Q: What does r2SCAN+rVV10 give for As4In4Te5Zn5 (Imm2)?
A: The computed direct band gap is 0.93 eV.

Q: What does r2SCAN+rVV10 give for Al6CrO12 (R-3)?
A: The bulk modulus is 245 GPa.

Q: What does the study of adsorption in BEEF-vdW (on RPBE's structures) give for the (001) surface plane of GeTeTi (P4/nmm) (slab: large)?
A: The standard deviation of the chlorine adsorption energy over the BEEF-vdW ensemble is 0.14 eV.

Q: What does r2SCAN+rVV10 give for the (100) surface plane of KLa3Te4 (I4/mmm)?
A: The E_surf is 0.48 J/m^2.

Q: What does r2SCAN give for Ga3Ni2Pt (P2_12_12_1)?
A: The theoretical density is 10.89 g/cm3, the ΔE vs. competing phases is 23 meV atom⁻¹, the cohesive energy is 4.39 eV/atom and the density of states at the Fermi energy is 0.29 per eV per atom.

Q: What does r2SCAN give for Ti2AlC (R-3m)?
A: The theoretical density is 4.04 g/cm3, the ΔE vs. competing phases is 36 meV atom⁻¹, the cohesive energy is 5.90 eV/atom and the density of states at the Fermi energy is 0.34 per eV per atom.
In the lab, Ti2AlC (211 MAX phase, P63/mmc) shows a density of 4.1 g/cm³.

Task: estimate the r2SCAN+U result for O5Tl4W (I4) (remark: without LO-TO splitting).
Answer: highest-frequency Γ mode without LO–TO splitting 752 cm⁻¹

Task: estimate the the study of a defect in DD-RSH-CAM (with r2SCAN's lattice and size correction) result for interstitial H (H_i) in BaCu2SeTe (Pnma).
Answer: DD-RSH-CAM donor ionization energy 1.12 eV, DD-RSH-CAM acceptor transition level of the defect relative to the valence band maximum 0.79 eV, deepest defect level from the nearest band edge (DD-RSH-CAM) 0.79 eV and H⁺ interstitial formation energy for E_F at the top of the valence band (DD-RSH-CAM, chemical potential set by H2 gas) 1.49 eV

Q: What does HSE06 give for AlAs8Na9Ti3 (P1)?
A: The computed band gap is 0.90 eV.

Task: estimate the r2SCAN result for the (110) surface plane of BeCd2MgS4 (C222_1).
Answer: ionisation energy 6.64 eV

Task: estimate the r2SCAN result for the (10-16) surface of HfTa2AlB4 (P63/mmc).
Answer: E_surf 2.68 J/m^2

Q: What does r2SCAN give for the (10-17) surface plane of N6Zr5 (R-3m)?
A: The E_surf is 1.27 J/m^2.

Q: What does r2SCAN give for GeOsSm (I4/mmm)?
A: The bulk modulus is 91 GPa.

Q: What does r2SCAN give for CsCl-type HgLi (Pm-3m)?
A: The theoretical density is 9.61 g/cm3, the ΔE vs. competing phases is -39 meV atom⁻¹, the cohesive energy is 1.40 eV/atom and the density of states at the Fermi energy is 0.29 per eV per atom.

Q: What does r2SCAN give for AgCuPd2 (P4/mmm)?
A: The theoretical density is 10.89 g/cm3, the ΔE vs. competing phases is 14 meV atom⁻¹, the cohesive energy is 3.82 eV/atom and the density of states at the Fermi energy is 0.46 per eV per atom.

Task: estimate the r2SCAN result for the (010) surface plane of HgIn2Li2S5 (Cm).
Answer: ionisation energy 5.96 eV

Q: What does r2SCAN+rVV10 give for Ge2TeSe3 (Cmm2)?
A: The net magnetization is 0.00 Bohr magnetons per atom.

Q: What does r2SCAN+rVV10 give for BaO (P-6m2)?
A: The net magnetization is 0.00 Bohr magnetons per atom.

Q: What does r2SCAN+rVV10 give for BiIrSb (P2_1/c)?
A: The theoretical density is 12.35 g/cm3, the ΔE vs. competing phases is -16 meV atom⁻¹ and the cohesive energy is 4.57 eV/atom.

Q: What does r2SCAN give for CrRu3 (P63/mmc)?
A: The net magnetization is 0.20 Bohr magnetons per atom.

Task: estimate the r2SCAN result for SrPu2O4 (Pnma).
Answer: net magnetization 0.00 Bohr magnetons per atom

Task: estimate the HSE06 result for RbNaSi4O9 (R3).
Answer: computed direct band gap 5.93 eV

Task: estimate the r2SCAN result for Au3Pt13Ti4 (P-3m1).
Answer: theoretical density 17.84 g/cm3, ΔE vs. competing phases 47 meV atom⁻¹, cohesive energy 5.82 eV/atom and density of states at the Fermi energy 0.20 per eV per atom

Q: What does evGW0 give for LiNa3O5W (P-1)?
A: The computed band gap is 6.38 eV.

Task: estimate the PBEsol result for Ni12Sn2Te2W (I4mm).
Answer: modulus of rigidity (G) 67 GPa and elastic modulus 177 GPa

Q: What does r2SCAN+rVV10 give for ordered Cd0.125Zn0.875P2 (C2)?
A: The modulus of rigidity (G) is 44 GPa and the elastic modulus is 112 GPa.

Q: What does r2SCAN give for the (11-20) surface plane of Ge3Ni5V (P6_3/mcm)?
A: The work function Φ is 4.78 eV.

Task: estimate the HSE06 result for Lu2O12W3 (R-3c).
Answer: computed band gap 6.22 eV

Task: estimate the PBEsol result for the (314) surface of Ta3Re4Al (I4/mmm).
Answer: E_surf 3.43 J/m^2

Task: estimate the DD-RSH-CAM with spin-orbit coupling result for Y3ScS6 (Ia-3).
Answer: computed band gap 3.50 eV

Q: What does r2SCAN give for the (110) surface plane of MgOsRuW (F-43m)?
A: The work function Φ is 4.52 eV.

Task: estimate the r2SCAN result for Al3RhS6 (R3).
Answer: bulk modulus 114 GPa